Compound & Space group & Theory & Remark & Result \\
\hline
cubic MgNi3Sc4 & Im-3m & DFT (r2SCAN) & - & E_f -0.3 eV/atom \\
tetragonal CoGe2 & I4/mcm & MACE-MPA-0 (machine-learned potential) & - & E_f -0.1 eV/atom \\
Be2Cd2STe3 & Pmm2 & HISS & - & polycrystalline shear wave velocity 2.178 km s⁻¹; θD from elastic constants 245.8 K \\
K2N3Br & P4/mbm & optB88-vdW & doubtful & directionally averaged hole effective mass (harmonic mean) 1.820 mₑ \\